Calculated properties

| Formula | Space group | Case | Method | Remark | Pair binding energy (negative = bound) [eV] |
|---|---|---|---|---|---|
| triclinic In2Pd5FeMg6 | P1 | closely spaced dopants | SOGGA | doubtful: it includes the strain energy of another functional's geometry | -0.362 |
| Sr2In4O7N | P1 | close pair | vdW-DF-C09 | doubtful: it includes the strain energy of another functional's geometry | -0.162 |
| orthorhombic SnIr4P11 | Pmm2 | closely spaced dopants | r2SCAN | - | 0.081 |
| monoclinic Sn2Si6C2Ge5P | Cm | long dopant–dopant distance | AM05 | doubtful: it includes the strain energy of another functional's geometry | 0.285 |